## CoFeY2Ge4 (space group C2, monoclinic)
DFT-LDA results
density of states within about 0.4 eV of the Fermi level: 0.757 states/eV per atom

## TaV3Cu2 (space group C2/m)
r2SCAN meta-GGA results
density of states within about 0.4 eV of the Fermi level: 0.859 states/eV per atom
energy relative to the Amm2 order: -1.537 meV/atom